Relaxed structures from a DFT study of interstitial Ni at the C core of the basal 90° Shockley partial in SiC (P63mc)

They can include metastable forms and reference structures, such as a clean host or a free molecule. Learned potentials proposed many of the starting structures, and made any amorphous part.

The host after the guest has left (448 C and 448 Si atoms), relaxed in r2SCAN:
896
Lattice="19.5304 -20.1947 -1.4829 17.7455 20.1947 1.5496 0 0 12.3107" pbc="T T T"
C 19.09 -17.97 -0.018
Si 20.885 -17.343 -0.011
C 15.684 -15.425 -0.008
C 20.974 -15.449 0.006
Si 17.457 -14.802 0.001
Si 22.765 -14.82 0.015
C 17.497 -12.909 0.018
C 22.81 -12.916 0.033
Si 15.735 -12.278 0.016
Si 21.038 -12.284 0.029
C 10.43 -10.407 0.022
C 15.739 -10.399 0.03
C 21.053 -10.389 0.042
Si 13.967 -9.782 0.03
Si 19.274 -9.761 0.04
C 8.656 -7.933 0.01
C 13.951 -7.905 0.044
Si 10.428 -7.339 0.032
C 10.43 -5.483 0.042
C 31.814 -5.321 0.032
Si 6.943 -4.83 0.005
Si 28.183 -4.577 0.037
C 7.012 -2.963 -0.002
C 33.734 -2.814 0.003
C 28.172 -2.602 0.003
Si 10.436 -2.292 -0.008
Si 5.321 -2.243 -0.047
Si 31.966 -2.152 -0.016
Si 26.385 -12.311 0.052
C 26.4 -10.394 0.056
Si 24.62 -9.745 0.052
C 19.257 -7.866 0.054
C 24.62 -7.829 0.064
C 29.974 -7.83 0.053
Si 15.708 -7.267 0.051
Si 21.029 -7.231 0.061
Si 26.403 -7.177 0.066
C 15.665 -5.388 0.069
C 20.978 -5.34 0.079
C 26.388 -5.256 0.079
Si 12.166 -4.824 0.051
Si 17.41 -4.734 0.076
Si 22.747 -4.692 0.09
C 12.144 -2.952 0.063
C 17.304 -2.843 0.097
C 22.632 -2.798 0.118
Si 15.512 -2.234 0.101
Si 20.806 -2.187 0.108
Si 26.231 -2.074 0.129
C 15.285 -0.351 0.125
C 20.587 -0.304 0.127
Si 18.781 0.32 0.112
Si 13.449 0.238 0.163
Si 24.052 0.373 0.188
C 25.845 -0.218 0.297
C 29.618 -0.195 1.305
C 8.216 -0.402 1.354
Si 4.678 0.304 1.443
Si 31.407 0.385 1.43
Si 18.233 -17.333 1.522
C 18.321 -15.441 1.538
Si 14.829 -14.776 1.533
Si 20.102 -14.81 1.546
Si 7.786 -7.32 1.546
C 7.814 -5.453 1.536
C 4.425 -2.87 1.489
C 30.999 -2.761 1.535
Si 7.913 -2.286 1.491
Si 2.698 -2.211 1.484
Si 34.665 -2.188 1.537
Si 29.21 -2.052 1.502
C 2.878 -0.314 1.458
C 34.87 -0.293 1.5
Si 36.67 0.333 1.519
C 4.901 2.195 1.473
C 31.58 2.275 1.503
Si 6.736 2.796 1.484
Si 33.353 2.881 1.52
Si 28.163 3.024 1.526
C 6.799 4.694 1.516
C 28.176 4.873 1.542
Si 29.945 5.454 1.541
C 12.204 9.767 1.55
Si 10.429 10.432 1.544
C 15.801 12.304 1.534
C 21.106 12.291 1.543
Si 17.586 12.93 1.535
Si 22.878 12.901 1.546
Si 12.243 12.969 1.531
C 17.646 14.823 1.517
C 22.917 14.778 1.532
Si 14.099 15.482 1.511
Si 19.436 15.455 1.517
C 19.551 17.352 1.494
Si 17.805 17.995 1.488
C 23.642 -15.46 1.554
C 14.854 -12.894 1.551
C 20.148 -12.911 1.563
C 25.482 -12.935 1.586
Si 13.09 -12.27 1.551
Si 18.381 -12.283 1.56
Si 23.707 -12.288 1.576
C 13.088 -10.403 1.564
C 18.39 -10.396 1.575
C 23.725 -10.385 1.587
Si 11.315 -9.797 1.562
Si 16.617 -9.768 1.573
Si 21.943 -9.752 1.585
Si 27.292 -9.747 1.597
C 11.307 -7.932 1.569
C 16.597 -7.881 1.588
C 21.933 -7.849 1.598
C 27.299 -7.819 1.602
Si 13.063 -7.296 1.581
Si 18.361 -7.246 1.595
Si 23.712 -7.208 1.605
Si 29.082 -7.173 1.591
C 13.031 -5.423 1.599
C 18.309 -5.359 1.613
C 23.673 -5.309 1.623
C 29.096 -5.238 1.578
Si 9.575 -4.831 1.561
Si 14.769 -4.761 1.607
Si 20.066 -4.715 1.621
Si 30.926 -4.663 1.567
Si 25.452 -4.645 1.628
C 9.623 -2.931 1.569
C 14.669 -2.876 1.629
C 19.949 -2.822 1.643
Si 12.879 -2.274 1.634
Si 18.143 -2.205 1.638
C 10.388 2.029 1.611
C 15.936 2.19 1.628
C 21.252 2.232 1.635
C 26.428 2.394 1.636
Si 12.251 2.695 1.617
Si 17.699 2.832 1.624
Si 22.988 2.881 1.639
C 12.205 4.623 1.589
C 17.611 4.721 1.602
C 22.921 4.766 1.607
Si 8.613 5.28 1.557
Si 13.999 5.301 1.592
Si 19.376 5.365 1.601
Si 24.663 5.439 1.595
C 8.631 7.213 1.553
C 13.981 7.217 1.574
C 19.338 7.258 1.582
C 24.644 7.31 1.578
C 29.952 7.323 1.559
Si 12.197 7.849 1.564
Si 17.555 7.874 1.576
Si 22.87 7.904 1.58
Si 28.179 7.928 1.562
C 17.55 9.767 1.558
C 22.861 9.779 1.567
Si 15.775 10.4 1.552
Si 21.092 10.403 1.56
Si 26.401 10.395 1.568
C 25.359 -2.744 1.665
Si 23.497 -2.155 1.662
C 12.511 -0.438 1.664
C 17.932 -0.32 1.651
C 23.227 -0.276 1.713
Si 16.114 0.297 1.655
Si 21.428 0.34 1.669
Si 10.107 0.142 1.824
Si 26.624 0.549 1.879
Si 28.83 0.55 2.808
Si 7.332 0.241 2.885
C 7.026 -2.951 3.018
Si 5.324 -2.248 3.017
C 5.523 -0.349 2.964
C 32.231 -0.264 2.984
Si 2.038 0.325 3.001
Si 34.028 0.348 3.034
C 7.615 2.129 3.03
C 2.218 2.217 3.012
C 29.004 2.397 3.044
Si 4.028 2.838 3.016
Si 30.763 2.944 3.049
C 16.892 17.362 3.032
C 19.088 -17.969 3.061
Si 20.882 -17.341 3.068
C 15.684 -15.425 3.07
C 20.972 -15.447 3.084
Si 17.457 -14.802 3.079
Si 22.763 -14.817 3.094
C 17.497 -12.908 3.096
C 22.809 -12.914 3.111
Si 15.735 -12.277 3.093
Si 21.037 -12.283 3.106
Si 26.385 -12.307 3.13
C 10.43 -10.407 3.097
C 15.737 -10.399 3.107
C 21.053 -10.389 3.12
C 26.4 -10.392 3.133
Si 13.966 -9.779 3.105
Si 19.274 -9.761 3.117
Si 24.62 -9.744 3.13
C 8.655 -7.935 3.088
C 13.949 -7.901 3.117
C 19.258 -7.865 3.131
C 24.62 -7.828 3.141
C 29.974 -7.829 3.131
Si 10.422 -7.329 3.1
Si 15.706 -7.263 3.126
Si 21.029 -7.23 3.139
Si 26.403 -7.177 3.144
C 10.414 -5.467 3.109
C 15.658 -5.382 3.144
C 31.814 -5.321 3.109
Si 6.948 -4.825 3.057
Si 12.151 -4.809 3.142
Si 28.183 -4.576 3.115
C 33.734 -2.814 3.081
C 28.173 -2.602 3.08
Si 31.966 -2.152 3.062
C 34.196 2.238 3.058
Si 9.488 2.686 3.148
C 9.508 4.617 3.116
C 14.923 4.692 3.135
C 20.275 4.74 3.144
C 25.544 4.838 3.135
C 30.808 4.818 3.075
Si 5.915 5.348 3.054
Si 11.307 5.276 3.122
Si 16.7 5.343 3.134
Si 22.03 5.387 3.142
Si 27.299 5.472 3.091
C 11.304 7.205 3.105
C 16.666 7.244 3.117
C 21.996 7.274 3.121
C 27.294 7.334 3.099
Si 9.527 7.858 3.093
Si 14.878 7.86 3.109
Si 20.219 7.886 3.118
Si 25.521 7.923 3.112
C 9.536 9.783 3.084
C 14.88 9.763 3.092
C 20.209 9.771 3.101
C 25.515 9.786 3.107
Si 13.103 10.408 3.086
Si 18.438 10.403 3.094
Si 23.745 10.402 3.102
C 13.127 12.322 3.072
C 18.46 12.299 3.077
C 23.755 12.282 3.088
Si 14.92 12.939 3.07
Si 20.237 12.922 3.078
C 14.976 14.837 3.053
C 20.29 14.811 3.061
Si 22.07 15.43 3.064
Si 16.778 15.463 3.053
C 20.979 -5.339 3.156
C 26.389 -5.256 3.157
Si 17.404 -4.731 3.152
Si 22.747 -4.692 3.167
C 12.092 -2.929 3.179
C 17.289 -2.839 3.17
C 22.633 -2.798 3.195
Si 10.336 -2.363 3.216
Si 15.489 -2.225 3.167
Si 20.808 -2.186 3.183
Si 26.231 -2.074 3.207
C 15.23 -0.344 3.181
C 20.589 -0.303 3.201
Si 13.35 0.247 3.191
Si 18.784 0.322 3.183
C 13.213 2.143 3.162
C 18.609 2.214 3.165
C 23.867 2.264 3.185
Si 15 2.797 3.155
Si 20.359 2.853 3.168
Si 25.569 2.976 3.173
Si 24.053 0.373 3.266
C 25.846 -0.218 3.374
C 9.789 -0.554 3.581
C 8.255 -0.547 4.251
C 29.618 -0.195 4.383
C 2.896 -0.314 4.536
Si 4.706 0.304 4.517
Si 31.406 0.385 4.508
C 17.983 19.891 4.547
Si 18.233 -17.332 4.6
C 23.642 -15.458 4.63
C 18.32 -15.441 4.616
Si 14.828 -14.776 4.611
Si 20.101 -14.809 4.625
C 14.854 -12.894 4.629
C 20.148 -12.911 4.641
Si 13.09 -12.27 4.628
Si 18.381 -12.283 4.638
C 13.088 -10.403 4.64
Si 11.314 -9.797 4.635
Si 16.617 -9.768 4.649
C 11.305 -7.931 4.639
Si 7.771 -7.335 4.622
C 7.786 -5.478 4.609
Si 30.926 -4.663 4.645
C 4.436 -2.871 4.563
C 30.999 -2.761 4.613
Si 7.882 -2.379 4.56
Si 2.706 -2.211 4.56
Si 34.665 -2.187 4.616
Si 29.21 -2.051 4.58
C 34.868 -0.293 4.581
Si 36.666 0.333 4.601
C 4.904 2.196 4.552
C 31.58 2.275 4.581
Si 6.739 2.795 4.565
Si 33.353 2.881 4.598
Si 28.163 3.024 4.604
C 6.8 4.696 4.594
C 28.176 4.873 4.619
Si 8.614 5.287 4.645
Si 29.945 5.453 4.619
C 8.631 7.218 4.634
C 29.952 7.323 4.636
Si 12.2 7.854 4.642
Si 28.179 7.928 4.639
C 12.205 9.769 4.627
C 17.55 9.768 4.635
C 22.86 9.777 4.642
Si 10.429 10.433 4.622
Si 15.775 10.401 4.628
Si 21.092 10.403 4.637
Si 26.401 10.394 4.644
C 15.8 12.305 4.612
C 21.106 12.291 4.619
Si 17.585 12.93 4.612
Si 22.879 12.9 4.623
Si 12.243 12.969 4.609
C 17.644 14.823 4.596
C 22.92 14.778 4.605
Si 14.099 15.481 4.588
Si 19.434 15.453 4.596
C 19.546 17.35 4.577
Si 17.802 17.995 4.57
C 25.48 -12.929 4.661
Si 23.706 -12.286 4.654
C 18.39 -10.395 4.652
C 23.724 -10.383 4.665
Si 21.943 -9.751 4.662
Si 27.292 -9.746 4.675
C 16.597 -7.88 4.662
C 21.933 -7.849 4.676
C 27.299 -7.818 4.68
Si 13.063 -7.298 4.655
Si 18.361 -7.246 4.67
Si 23.712 -7.208 4.683
Si 29.082 -7.173 4.669
C 13.032 -5.427 4.673
C 18.309 -5.359 4.686
C 23.673 -5.309 4.7
C 29.096 -5.238 4.656
Si 9.55 -4.902 4.665
Si 14.767 -4.758 4.684
Si 20.066 -4.714 4.696
Si 25.452 -4.644 4.706
C 9.561 -3.073 4.715
C 14.668 -2.866 4.708
C 19.949 -2.822 4.716
C 25.359 -2.744 4.742
Si 12.883 -2.266 4.723
Si 18.143 -2.204 4.706
Si 23.497 -2.155 4.738
C 17.932 -0.319 4.712
Si 16.114 0.302 4.704
Si 21.428 0.341 4.745
C 10.493 2.094 4.717
C 15.934 2.195 4.695
C 21.252 2.232 4.712
C 26.428 2.394 4.714
Si 12.294 2.761 4.699
Si 17.699 2.834 4.696
Si 22.988 2.881 4.716
C 12.23 4.663 4.669
C 17.612 4.723 4.677
C 22.921 4.766 4.684
Si 14.014 5.322 4.669
Si 19.377 5.365 4.678
Si 24.663 5.438 4.672
C 13.988 7.23 4.652
C 19.338 7.259 4.659
C 24.644 7.31 4.655
Si 17.556 7.876 4.652
Si 22.87 7.903 4.656
C 12.568 -0.387 4.79
C 23.227 -0.276 4.79
Si 10.699 0.202 4.947
Si 26.624 0.548 4.957
Si 7.477 0.225 5.88
Si 28.83 0.55 5.886
C 5.608 -0.349 6.01
C 19.089 -17.969 6.138
Si 20.883 -17.341 6.145
C 15.683 -15.425 6.147
Si 6.941 -4.841 6.14
C 7.016 -2.969 6.113
Si 5.335 -2.245 6.092
Si 31.965 -2.152 6.14
C 32.23 -0.264 6.062
Si 2.049 0.326 6.077
Si 34.026 0.348 6.112
C 7.661 2.126 6.084
C 2.217 2.219 6.087
C 34.196 2.239 6.136
C 29.004 2.397 6.122
Si 4.025 2.839 6.088
Si 30.762 2.944 6.127
Si 5.914 5.357 6.127
Si 14.92 12.94 6.148
C 14.976 14.837 6.131
C 20.293 14.81 6.138
Si 22.074 15.428 6.14
Si 16.778 15.463 6.131
C 16.89 17.361 6.112
C 20.973 -15.447 6.162
Si 17.457 -14.801 6.156
Si 22.764 -14.819 6.17
C 17.497 -12.909 6.173
C 22.81 -12.914 6.188
Si 15.735 -12.278 6.171
Si 21.038 -12.283 6.184
Si 26.386 -12.31 6.208
C 10.431 -10.407 6.174
C 15.738 -10.4 6.184
C 21.053 -10.389 6.197
C 26.4 -10.394 6.211
Si 13.967 -9.782 6.181
Si 19.274 -9.761 6.194
Si 24.62 -9.745 6.208
C 8.652 -7.941 6.165
C 13.95 -7.907 6.19
C 19.258 -7.865 6.207
C 24.62 -7.829 6.219
C 29.974 -7.829 6.209
Si 10.427 -7.353 6.183
Si 15.707 -7.266 6.201
Si 21.029 -7.23 6.216
Si 26.403 -7.177 6.222
C 10.424 -5.507 6.197
C 15.663 -5.384 6.216
C 20.979 -5.339 6.232
C 26.389 -5.256 6.235
C 31.814 -5.321 6.187
Si 12.155 -4.827 6.216
Si 17.41 -4.733 6.226
Si 22.747 -4.692 6.244
Si 28.183 -4.577 6.193
C 17.304 -2.841 6.243
C 33.733 -2.814 6.159
C 28.172 -2.602 6.158
Si 15.514 -2.227 6.239
C 13.251 2.163 6.242
C 18.607 2.214 6.24
Si 9.537 2.693 6.223
Si 15.023 2.814 6.234
Si 20.358 2.853 6.244
C 9.521 4.624 6.198
C 14.935 4.705 6.213
C 20.275 4.74 6.221
C 25.544 4.838 6.212
C 30.808 4.818 6.153
Si 11.316 5.289 6.203
Si 16.709 5.35 6.213
Si 22.03 5.387 6.219
Si 27.299 5.472 6.169
C 11.308 7.213 6.184
C 16.671 7.249 6.195
C 21.997 7.274 6.198
C 27.295 7.333 6.176
Si 9.528 7.86 6.174
Si 14.883 7.866 6.188
Si 20.219 7.886 6.195
Si 25.52 7.921 6.19
C 9.536 9.785 6.163
C 14.881 9.766 6.171
C 20.209 9.771 6.178
C 25.514 9.784 6.184
Si 13.104 10.409 6.165
Si 18.438 10.403 6.172
Si 23.741 10.396 6.18
C 13.127 12.323 6.15
C 18.46 12.299 6.154
C 23.745 12.27 6.166
Si 20.237 12.921 6.155
C 12.104 -2.945 6.252
C 22.633 -2.798 6.271
Si 10.341 -2.405 6.277
Si 20.808 -2.187 6.258
Si 26.231 -2.074 6.285
C 15.3 -0.341 6.25
C 20.588 -0.303 6.275
Si 13.491 0.271 6.266
Si 18.783 0.321 6.254
Si 24.051 0.373 6.344
C 23.867 2.264 6.262
Si 25.568 2.976 6.25
C 25.845 -0.218 6.452
C 9.923 -0.57 6.58
C 8.346 -0.548 7.272
C 29.617 -0.195 7.461
C 4.442 -2.865 7.64
Si 7.916 -2.366 7.629
Si 2.714 -2.208 7.636
C 2.922 -0.312 7.603
Si 4.751 0.305 7.571
Si 31.405 0.386 7.586
C 4.91 2.198 7.614
Si 6.734 2.815 7.614
Si 17.806 17.995 7.647
C 17.99 19.892 7.624
Si 18.233 -17.332 7.677
C 23.645 -15.463 7.706
C 18.321 -15.441 7.694
Si 14.829 -14.777 7.689
Si 20.102 -14.809 7.702
C 14.855 -12.895 7.707
C 20.148 -12.911 7.719
C 25.481 -12.934 7.74
Si 13.091 -12.271 7.706
Si 18.381 -12.283 7.716
Si 23.707 -12.288 7.731
C 13.09 -10.406 7.718
C 18.391 -10.396 7.729
C 23.725 -10.384 7.743
Si 11.316 -9.803 7.717
Si 16.617 -9.769 7.726
Si 21.943 -9.752 7.74
C 11.309 -7.942 7.723
C 16.598 -7.882 7.738
Si 7.771 -7.34 7.701
Si 13.068 -7.31 7.731
Si 18.361 -7.247 7.747
Si 29.082 -7.173 7.747
C 7.788 -5.484 7.69
C 13.045 -5.443 7.743
C 29.095 -5.238 7.734
Si 9.555 -4.923 7.737
Si 30.926 -4.663 7.723
C 30.998 -2.761 7.691
Si 34.666 -2.187 7.693
Si 29.209 -2.051 7.658
C 34.87 -0.293 7.658
Si 36.67 0.334 7.677
C 31.58 2.275 7.659
Si 33.352 2.882 7.676
Si 28.163 3.024 7.682
C 6.802 4.708 7.656
C 12.239 4.666 7.747
C 28.176 4.873 7.697
Si 8.622 5.279 7.725
Si 14.021 5.326 7.748
Si 24.663 5.438 7.75
Si 29.945 5.453 7.696
C 8.633 7.216 7.714
C 13.991 7.233 7.729
C 19.34 7.26 7.737
C 24.644 7.309 7.733
C 29.953 7.323 7.714
Si 12.201 7.855 7.723
Si 17.558 7.878 7.732
Si 22.869 7.901 7.735
Si 28.18 7.928 7.716
C 12.206 9.77 7.706
C 17.551 9.769 7.714
C 22.859 9.774 7.721
Si 10.43 10.434 7.701
Si 15.776 10.402 7.708
Si 21.09 10.401 7.715
Si 26.399 10.39 7.722
C 15.801 12.306 7.69
C 21.104 12.288 7.698
Si 17.586 12.93 7.69
Si 22.875 12.895 7.701
Si 12.243 12.97 7.687
C 17.646 14.823 7.673
C 22.914 14.772 7.685
Si 14.099 15.482 7.667
Si 19.437 15.454 7.674
C 19.552 17.351 7.653
Si 27.293 -9.747 7.753
C 21.933 -7.849 7.753
C 27.299 -7.819 7.758
Si 23.712 -7.208 7.76
C 18.311 -5.36 7.763
C 23.673 -5.309 7.778
Si 14.779 -4.767 7.758
Si 20.068 -4.716 7.774
Si 25.452 -4.644 7.784
C 9.578 -3.098 7.78
C 14.699 -2.877 7.777
C 19.955 -2.823 7.794
C 25.358 -2.744 7.82
Si 12.927 -2.285 7.781
Si 18.153 -2.206 7.784
Si 23.496 -2.155 7.816
C 12.714 -0.397 7.813
C 17.949 -0.321 7.793
Si 16.145 0.303 7.788
Si 21.424 0.34 7.823
C 10.526 2.063 7.791
C 15.945 2.196 7.777
C 21.249 2.231 7.79
C 26.428 2.394 7.792
Si 12.314 2.769 7.781
Si 17.705 2.836 7.777
Si 22.986 2.881 7.794
C 17.615 4.725 7.757
C 22.92 4.766 7.762
Si 19.379 5.366 7.757
C 23.224 -0.276 7.867
Si 10.916 0.18 7.909
Si 26.623 0.548 8.035
Si 7.505 0.357 8.952
Si 28.829 0.55 8.964
C 5.627 -0.34 9.083
C 32.231 -0.264 9.139
Si 2.062 0.325 9.146
C 19.091 -17.969 9.214
Si 20.886 -17.342 9.22
C 15.684 -15.425 9.225
C 20.974 -15.448 9.238
Si 17.457 -14.802 9.234
Si 22.766 -14.821 9.247
Si 15.736 -12.278 9.249
C 8.654 -7.938 9.245
Si 6.95 -4.827 9.217
C 7.038 -2.941 9.194
C 33.733 -2.814 9.236
C 28.172 -2.602 9.236
Si 5.347 -2.232 9.166
Si 31.966 -2.152 9.217
Si 34.027 0.348 9.189
C 2.223 2.217 9.162
C 7.608 2.21 9.153
C 34.196 2.239 9.214
C 29.004 2.397 9.2
Si 4.034 2.834 9.163
Si 30.762 2.945 9.205
C 30.808 4.818 9.231
Si 5.917 5.348 9.204
Si 27.299 5.472 9.246
C 9.537 9.785 9.24
C 14.882 9.765 9.25
Si 13.104 10.409 9.243
C 13.128 12.323 9.228
C 18.461 12.3 9.233
C 23.744 12.269 9.244
Si 14.921 12.94 9.226
Si 20.238 12.923 9.234
C 14.977 14.837 9.209
C 20.294 14.812 9.217
Si 22.076 15.433 9.217
Si 16.779 15.463 9.209
C 16.892 17.361 9.188
C 17.498 -12.909 9.251
C 22.81 -12.916 9.266
Si 21.038 -12.284 9.261
Si 26.386 -12.312 9.284
C 10.431 -10.408 9.255
C 15.739 -10.4 9.262
C 21.053 -10.389 9.275
C 26.4 -10.395 9.288
Si 13.968 -9.784 9.26
Si 19.274 -9.761 9.272
Si 24.62 -9.745 9.285
C 13.952 -7.908 9.272
C 19.257 -7.866 9.286
C 24.619 -7.829 9.297
C 29.975 -7.83 9.287
Si 10.43 -7.352 9.264
Si 15.709 -7.269 9.279
Si 21.029 -7.231 9.294
Si 26.403 -7.177 9.3
C 10.433 -5.502 9.279
C 15.669 -5.39 9.294
C 20.979 -5.34 9.311
C 26.388 -5.256 9.312
C 31.814 -5.321 9.265
Si 12.182 -4.851 9.288
Si 17.415 -4.736 9.305
Si 22.747 -4.692 9.322
Si 28.183 -4.577 9.27
C 12.164 -2.987 9.314
C 17.315 -2.844 9.321
Si 10.413 -2.482 9.308
Si 15.531 -2.233 9.317
Si 20.807 -2.188 9.339
C 15.324 -0.347 9.334
Si 13.523 0.265 9.346
Si 18.783 0.32 9.34
C 13.257 2.152 9.325
C 18.607 2.212 9.322
C 23.866 2.264 9.34
Si 9.523 2.61 9.302
Si 15.028 2.811 9.316
Si 20.358 2.852 9.324
Si 25.568 2.976 9.328
C 9.527 4.592 9.276
C 14.936 4.702 9.291
C 20.275 4.739 9.301
C 25.544 4.838 9.29
Si 11.311 5.275 9.281
Si 16.709 5.349 9.292
Si 22.03 5.386 9.298
C 11.307 7.206 9.262
C 16.67 7.248 9.273
C 21.997 7.273 9.278
C 27.295 7.334 9.254
Si 9.529 7.86 9.25
Si 14.882 7.864 9.267
Si 20.22 7.886 9.274
Si 25.52 7.921 9.268
C 20.209 9.771 9.257
C 25.514 9.783 9.263
Si 18.439 10.403 9.251
Si 23.74 10.395 9.258
C 22.632 -2.798 9.35
Si 26.23 -2.074 9.363
C 10.285 -0.649 9.427
C 20.588 -0.304 9.358
Si 24.05 0.372 9.421
C 25.843 -0.218 9.53
C 9.037 -0.104 9.833
C 29.618 -0.195 10.538
C 4.446 -2.86 10.716
Si 2.714 -2.208 10.711
Si 29.209 -2.051 10.736
C 8.055 -0.581 10.709
C 2.92 -0.313 10.678
C 34.871 -0.293 10.733
Si 4.748 0.3 10.656
Si 31.406 0.386 10.664
C 4.908 2.192 10.701
C 31.58 2.275 10.737
Si 6.728 2.806 10.705
C 6.799 4.702 10.747
Si 14.099 15.482 10.744
C 19.555 17.352 10.728
Si 17.808 17.996 10.722
C 17.997 19.892 10.697
Si 18.235 -17.333 10.754
C 23.644 -15.463 10.785
C 18.321 -15.441 10.771
Si 14.829 -14.777 10.766
Si 20.103 -14.81 10.779
C 14.855 -12.894 10.784
C 20.148 -12.912 10.796
C 25.481 -12.934 10.819
Si 13.091 -12.271 10.784
Si 18.381 -12.284 10.793
Si 23.707 -12.288 10.809
C 13.09 -10.404 10.797
C 18.391 -10.396 10.808
C 23.725 -10.385 10.82
Si 11.316 -9.801 10.796
Si 16.617 -9.769 10.805
Si 21.943 -9.752 10.818
Si 27.293 -9.748 10.83
C 11.31 -7.938 10.805
C 16.597 -7.882 10.819
C 21.933 -7.849 10.831
C 27.299 -7.82 10.835
Si 7.775 -7.328 10.779
Si 13.07 -7.309 10.815
Si 18.361 -7.247 10.827
Si 23.711 -7.208 10.838
Si 29.082 -7.174 10.824
C 7.792 -5.463 10.773
C 13.05 -5.443 10.831
C 18.31 -5.36 10.844
C 29.095 -5.238 10.811
Si 9.564 -4.9 10.818
Si 14.787 -4.774 10.838
Si 30.926 -4.663 10.8
C 9.586 -3.054 10.838
C 30.998 -2.761 10.768
Si 7.88 -2.423 10.778
Si 34.666 -2.187 10.769
Si 36.672 0.333 10.75
Si 33.353 2.881 10.753
Si 28.163 3.024 10.759
C 12.229 4.642 10.824
C 17.613 4.722 10.836
C 22.921 4.766 10.841
C 28.176 4.873 10.775
Si 8.618 5.278 10.787
Si 14.013 5.313 10.825
Si 19.377 5.365 10.835
Si 24.663 5.438 10.828
Si 29.945 5.453 10.774
C 8.631 7.214 10.786
C 13.987 7.224 10.806
C 19.339 7.258 10.816
C 24.644 7.309 10.811
C 29.953 7.323 10.792
Si 12.199 7.85 10.799
Si 17.556 7.876 10.81
Si 22.87 7.902 10.813
Si 28.18 7.927 10.795
C 12.205 9.768 10.784
C 17.551 9.768 10.793
C 22.86 9.775 10.8
Si 10.43 10.432 10.778
Si 15.775 10.401 10.786
Si 21.092 10.403 10.794
Si 26.4 10.391 10.801
C 15.801 12.305 10.768
C 21.107 12.292 10.776
Si 17.586 12.93 10.768
Si 22.879 12.901 10.778
Si 12.243 12.97 10.764
C 17.647 14.824 10.751
C 22.922 14.782 10.762
Si 19.438 15.455 10.751
C 23.672 -5.309 10.856
Si 20.067 -4.716 10.854
Si 25.452 -4.645 10.862
C 14.722 -2.888 10.855
C 19.953 -2.823 10.876
C 25.358 -2.744 10.898
Si 12.963 -2.306 10.85
Si 18.148 -2.207 10.869
Si 23.496 -2.155 10.895
C 12.754 -0.427 10.895
C 17.941 -0.322 10.883
C 23.225 -0.277 10.946
Si 16.131 0.297 10.886
Si 21.425 0.34 10.903
C 10.52 1.99 10.902
C 15.939 2.19 10.863
C 21.25 2.231 10.869
C 26.428 2.394 10.869
Si 12.307 2.73 10.864
Si 17.702 2.832 10.859
Si 22.987 2.881 10.873
Si 10.944 0.011 11.039
Si 26.624 0.548 11.112
Si 28.83 0.55 12.041
C 5.535 -0.348 12.226
C 32.232 -0.264 12.217
Si 2.051 0.324 12.222
Si 7.336 0.27 12.185
C 7.623 2.146 12.238
C 2.22 2.216 12.241
Si 4.03 2.834 12.244
Si 34.028 0.348 12.266
C 34.197 2.238 12.291
C 29.004 2.397 12.277
Si 9.498 2.67 12.35
Si 30.762 2.944 12.282
C 9.512 4.608 12.337
C 30.808 4.818 12.309
Si 5.915 5.349 12.285
Si 27.299 5.472 12.324
C 11.305 7.201 12.338
C 27.295 7.334 12.333
Si 9.527 7.856 12.325
Si 14.878 7.858 12.345
Si 25.521 7.922 12.346
C 9.537 9.782 12.317
C 14.88 9.761 12.327
C 20.21 9.771 12.335
C 25.514 9.785 12.341
Si 13.103 10.407 12.32
Si 18.439 10.403 12.328
Si 23.742 10.399 12.336
C 13.127 12.322 12.306
C 18.462 12.3 12.31
C 23.748 12.275 12.321
Si 14.92 12.94 12.304
Si 20.239 12.924 12.312
C 14.977 14.837 12.286
C 20.296 14.814 12.294
Si 22.079 15.436 12.295
Si 16.779 15.463 12.285
C 16.892 17.362 12.264
C 13.237 2.131 12.411
C 18.607 2.212 12.401
C 23.867 2.264 12.418
Si 15.012 2.798 12.399
Si 20.358 2.852 12.403
Si 25.569 2.976 12.406
C 14.926 4.691 12.37
C 20.275 4.739 12.378
C 25.544 4.838 12.368
Si 11.306 5.27 12.353
Si 16.702 5.344 12.37
Si 22.03 5.387 12.376
C 16.666 7.244 12.351
C 21.996 7.274 12.356
Si 20.219 7.886 12.352
C 17.991 19.892 13.773
